Compound & Symmetry & Functional & Remark & Result \\
\hline
HfBa₂OS₃ & Immm & r2SCAN & - & orientationally averaged effective hole mass (harmonic average) 0.665 m_e \\
BaMg3O4 & Cmmm & TM & doubtful & orientationally averaged effective hole mass (harmonic average) 1.074 m_e \\
HgRbCsGeSe₄ & I-4 & PBEsol & - & orientationally averaged effective hole mass (harmonic average) 0.735 m_e; highest Gamma-point phonon wavenumber of the calculated cell 260.4 cm^-1 \\
HfRb₂BrI₅ & I4mm & r2SCAN & doubtful & orientationally averaged effective hole mass (harmonic average) 0.801 m_e \\
yttrium niobate & P2/c & r2SCAN+D3(BJ)-ATM & - & orientationally averaged effective hole mass (harmonic average) 1.778 m_e \\
Sn₂CdPbSe₄ & C2/m & r2SCAN & - & orientationally averaged effective hole mass (harmonic average) 0.182 m_e \\
Pb₂Cs₂STe₂ & C2/m & r2SCAN & - & orientationally averaged effective hole mass (harmonic average) 1.210 m_e \\
InMgCsBr₂Cl₄ & C2 & PBEsol & doubtful & orientationally averaged effective hole mass (harmonic average) 3.750 m_e \\
Pb2Zn4S5Se & R3m & r2SCAN+rVV10 & - & orientationally averaged effective hole mass (harmonic average) 0.523 m_e \\
IrPbNaH₆ & F-43m & r2SCAN & doubtful & orientationally averaged effective hole mass (harmonic average) 2.225 m_e \\
Cd₂SnCs₂Te₄ & C2/m & EV93 & - & orientationally averaged effective hole mass (harmonic average) 0.922 m_e \\
TlNaRb₂I₄ & P2/m & LDA & - & orientationally averaged effective hole mass (harmonic average) 0.935 m_e; isotropic shear modulus μ (Hill approximation) 7.30 GPa; E_Hill 19.26 GPa; ν_VRH 0.319; longitudinal wave speed c_L in a polycrystal 2.409 km/s \\
caesium niobate & P4mm & OFR2 & doubtful & orientationally averaged effective hole mass (harmonic average) 1.637 m_e \\
Sn₂CaSe₃ & P-3m1 & SCAN+rVV10 & - & orientationally averaged effective hole mass (harmonic average) 0.158 m_e \\
MgAsPN₄ & Cc & r2SCAN & doubtful & orientationally averaged effective hole mass (harmonic average) 1.703 m_e \\
HgCdZn₂S₄ & P-42m & PBEsol & - & orientationally averaged effective hole mass (harmonic average) 0.247 m_e; isotropic shear modulus μ (Hill approximation) 23.86 GPa; E_Hill 64.20 GPa; highest Gamma-point phonon wavenumber of the calculated cell 302.9 cm^-1; formation energy referenced to the P-43m phases of Cd₃HgS₄ and Zn₃HgS₄ 5.108 meV atom⁻¹; ν_VRH 0.345 \\
Li₅NaTePo₂ & Imm2 & optB86b-vdW & - & orientationally averaged effective hole mass (harmonic average) 0.429 m_e \\
HgMg₃O₄ & Pmmm & r2SCAN & - & orientationally averaged effective hole mass (harmonic average) 1.058 m_e \\
ZnCdMg₂Te₄ & I-4 & r2SCAN & - & orientationally averaged effective hole mass (harmonic average) 0.347 m_e \\
AlIn₂ScN₄ & Cmmm & OFR2 & doubtful & orientationally averaged effective hole mass (harmonic average) 0.600 m_e \\
Cs₄H₃Br & Pmmm & LDA & doubtful & orientationally averaged effective hole mass (harmonic average) 0.705 m_e \\
LaAlTa2O8 & P2/m & r2SCAN & - & orientationally averaged effective hole mass (harmonic average) 2.246 m_e \\
CdAg₂SiS₂Se₂ & Fmm2 & SCAN & - & orientationally averaged effective hole mass (harmonic average) 0.723 m_e \\
AgCsTe & P4/nmm & BEEF-vdW & doubtful & orientationally averaged effective hole mass (harmonic average) 0.613 m_e \\
Zn₂Pb₂Se₃Te & Cm & LDA & - & orientationally averaged effective hole mass (harmonic average) 0.765 m_e \\
Ca₃Ba₃SeS₅ & Cm & r2SCAN+D4 & - & orientationally averaged effective hole mass (harmonic average) 0.592 m_e \\
ScYRb₂S₄ & P2/m & mBEEF & - & orientationally averaged effective hole mass (harmonic average) 0.637 m_e \\
ZrSc₂SrO₆ & P-3m1 & PBEsol & doubtful & orientationally averaged effective hole mass (harmonic average) 1.767 m_e \\
HgMg₄S₂Se₃ & R3m & optB88-vdW & - & orientationally averaged effective hole mass (harmonic average) 0.305 m_e \\
Sn₂Ge₃S₂Se₃ & R3m & HSEsol & doubtful: the gap is so narrow that the bands may be inverted & orientationally averaged effective hole mass (harmonic average) 0.250 m_e \\
NaH₂SI & Pmma & HSE06 & doubtful & orientationally averaged effective hole mass (harmonic average) 1.173 m_e \\
Sn₂ZrC₃ & Imm2 & r2SCAN & - & orientationally averaged effective hole mass (harmonic average) 0.582 m_e \\